Within PBEsol, AlGaIn2O6 [Cm, No. 8] (+0.5% biaxial strain in the (010) plane) is found to have a total energy per atom referenced to zero strain of 0.413 meV per atom and a mean in-plane normal stress in the tension-positive convention of 1.446 GPa.

CoTaTi [Fmmm, No. 69] (+4.5% biaxial strain in the (010) plane, other dimensions held) was studied in PET-MAD-S 1.6 (machine-learned potential), where its total energy per atom referenced to zero strain equals 60.85 meV per atom and its mean in-plane normal stress in the tension-positive convention equals 13.54 GPa.

Sb2Te3 [R-3c, No. 167] (+2% uniaxial strain along [1-100]) was studied in TM, where its total energy per atom referenced to zero strain equals -2.261 meV per atom and its uniaxial normal stress (compression negative) equals -0.035 GPa.

CdSnO2 [Pmn21] (+0.75% uniaxial strain along [010]) was studied in r2SCAN+rVV10, where its total energy per atom referenced to zero strain equals 0.010 meV per atom and its uniaxial normal stress (compression negative) equals 0.301 GPa.

Within r2SCAN+rVV10, GeSbScSe4 [R3m, No. 160] (-0.8% biaxial strain in the (0001) plane) is found to have a total energy per atom referenced to zero strain of 0.995 meV per atom and a mean in-plane normal stress in the tension-positive convention of -0.796 GPa.

Within MEAM (force field), Co3Ni [R-3m, No. 166] (-3% biaxial strain in the (0001) plane) is found to have a total energy per atom referenced to zero strain of 25.92 meV per atom and a mean in-plane normal stress in the tension-positive convention of -13.37 GPa.

Within OFR2, BaS [P6_3/mmc, No. 194] (+6.75% shear strain between [0001] and [11-20]) is found to have a total energy per atom referenced to zero strain of 11.88 meV per atom and a shear stress τ of 1.782 GPa.

cubic BaO3Zr [Pm-3m, No. 221] (-1% biaxial strain in the (110) plane) was studied in SevenNet-l3i5+D3(BJ) (machine-learned potential), where its total energy per atom referenced to zero strain equals 2.883 meV per atom and its mean in-plane normal stress in the tension-positive convention equals -3.100 GPa.

Within MACE-MPA-0 (machine-learned potential), BMn2 [I4/mcm, No. 140] (+1.5% biaxial strain in the (001) plane) is found to have a total energy per atom referenced to zero strain of 5.026 meV per atom and a mean in-plane normal stress in the tension-positive convention of 5.903 GPa.

Ge2Si2Sn [Imm2, No. 44] (+4.5% uniaxial strain along [100], other dimensions held) was studied in PET-OMat-S (machine-learned potential), where its total energy per atom referenced to zero strain equals 16.95 meV per atom and its uniaxial normal stress (compression negative) equals 4.690 GPa.

Within SevenNet-l3i5 (machine-learned potential), AlHf2NbO8 [I-4m2, No. 119] (-2.4% biaxial strain in the (001) plane, other dimensions held) is found to have a total energy per atom referenced to zero strain of 20.13 meV per atom and a mean in-plane normal stress in the tension-positive convention of -11.51 GPa.

Within PET-MAD-S 1.6+D3(BJ) (machine-learned potential), Li3O4V [P2/c, No. 13] (-1% uniaxial strain along [010]) is found to have a total energy per atom referenced to zero strain of 0.412 meV per atom and a uniaxial normal stress (compression negative) of -1.702 GPa.

Within rigid-ion Morse (force field), MgO4Zn3 [Pmc2_1, No. 26] (+1.5% shear strain between [010] and [001]) is found to have a total energy per atom referenced to zero strain of 0.347 meV per atom and a shear stress τ of 0.631 GPa.

Within rVV10, C8H26Al2N4 [P-1, No. 2] (+2% biaxial strain in the (001) plane, other dimensions held) is found to have a total energy per atom referenced to zero strain of 0.441 meV per atom and a mean in-plane normal stress in the tension-positive convention of 0.461 GPa.

Hf3NbO8 [P-4m2, No. 115] (-0.75% biaxial strain in the (001) plane) was studied in rev-vdW-DF2, where its total energy per atom referenced to zero strain equals 2.062 meV per atom and its mean in-plane normal stress in the tension-positive convention equals -4.503 GPa.

Within PET-OMAD-S (machine-learned potential), AsAuSr [P-6m2, No. 187] (-2.4% biaxial strain in the (0001) plane) is found to have a total energy per atom referenced to zero strain of 16.91 meV per atom and a mean in-plane normal stress in the tension-positive convention of -4.817 GPa.

FeGaPt2 [I4/mmm, No. 139] (-1% uniaxial strain along [001]) was studied in PET-OMat-S (machine-learned potential), where its total energy per atom referenced to zero strain equals 0.808 meV per atom and its uniaxial normal stress (compression negative) equals -1.727 GPa.

Within PET-MAD-S 1.6 (machine-learned potential), La4PSe3 [I4/mmm, No. 139] (+2.25% biaxial strain in the (001) plane) is found to have a total energy per atom referenced to zero strain of 15.33 meV per atom and a mean in-plane normal stress in the tension-positive convention of 3.649 GPa.

L10 FeNi (+4.5% shear strain between [001] and [110]) was studied in EAM (force field), where its total energy per atom referenced to zero strain equals 21.56 meV per atom and its shear stress τ equals 14.71 GPa.

Within SevenNet-0 (machine-learned potential), Ge2Ti3Zr [Fmm2, No. 42] (+1.6% uniaxial strain along [100]) is found to have a total energy per atom referenced to zero strain of 1.432 meV per atom and a uniaxial normal stress (compression negative) of 1.583 GPa.

Within BEEF-vdW, VTe2 [P63mc] (+0.75% biaxial strain in the (0001) plane) (remark: doubtful) is found to have a total energy per atom referenced to zero strain of 0.696 meV per atom and a mean in-plane normal stress in the tension-positive convention of 0.563 GPa.

AlHfNi [P-62m, No. 189] (-3.6% uniaxial strain along [1-100], other dimensions held) was studied in PBEsol (remark: doubtful), where its total energy per atom referenced to zero strain equals 16.50 meV per atom.

Within PET-OMAD-S (machine-learned potential), Ag3AuCd2O8 [P-1, No. 2] (-3.6% biaxial strain in the (010) plane) is found to have a total energy per atom referenced to zero strain of 18.15 meV per atom and a mean in-plane normal stress in the tension-positive convention of -6.726 GPa.

C7H6ClNO4S [P-1, No. 2] (-1% uniaxial strain along [001]) was studied in PET-OMat-S+D3(BJ) (machine-learned potential), where its total energy per atom referenced to zero strain equals -0.010 meV per atom and its uniaxial normal stress (compression negative) equals -0.098 GPa.

O49W18 [P2/m, No. 10] (+0.75% biaxial strain in the (001) plane) was studied in r2SCAN (remark: doubtful), where its total energy per atom referenced to zero strain equals 2.291 meV per atom.

Cd2Se3TeZn2 [C2, No. 5] (-0.5% biaxial strain in the (001) plane) was studied in r2SCAN, where its total energy per atom referenced to zero strain equals 0.403 meV per atom and its mean in-plane normal stress in the tension-positive convention equals -0.360 GPa.

Hg2S3TeZn2 [R3m, No. 160] (+0.5% biaxial strain in the (11-20) plane) was studied in PET-MAD-S 1.6 (machine-learned potential), where its total energy per atom referenced to zero strain equals 0.410 meV per atom and its mean in-plane normal stress in the tension-positive convention equals 0.502 GPa.

Pt3Sb4Sr2Zr [P-4m2, No. 115] (+2.4% biaxial strain in the (001) plane, other dimensions held) was studied in TM (remark: doubtful), where its total energy per atom referenced to zero strain equals 15.88 meV per atom.

SeSn3Te2 [C2/c, No. 15] (-0.8% biaxial strain in the (001) plane) was studied in PBEsol, where its total energy per atom referenced to zero strain equals 0.843 meV per atom and its mean in-plane normal stress in the tension-positive convention equals -0.555 GPa.

Within r2SCAN, scheelite-type LuVO4 [I41/a] (+1.6% biaxial strain in the (001) plane) is found to have a total energy per atom referenced to zero strain of 5.047 meV per atom and a mean in-plane normal stress in the tension-positive convention of 4.755 GPa.

Within PBEsol, As4Ga3In5P4 [Cm, No. 8] (+1% biaxial strain in the (010) plane) is found to have a total energy per atom referenced to zero strain of 1.955 meV per atom and a mean in-plane normal stress in the tension-positive convention of 1.315 GPa.

GeSnTe2 [P4/mmm] (+3% shear strain between [001] and [110]) was studied in LDA, where its total energy per atom referenced to zero strain equals 1.792 meV per atom and its shear stress τ equals 0.682 GPa.